Computed values

Ta3Mo5 (space group Imm2), under 8 GPa pressure; r2SCAN+rVV10; volume: 16 Å³ per atom